Computed values

At the r2SCAN level, In substituting for Si at the Lomer dislocation in cubic elemental silicon in Fd3̄m (Burgers vector 1/2⟨110⟩, line along ⟨110⟩, glide plane (001), core structure: 5/7 ring, one defect per 15.4 Å of line) (remark: this method missed its lab check; the crystal between the cell's cores is strongly sheared) shows a defect–dislocation binding energy for q = -1, positive for attraction of 1.50 eV.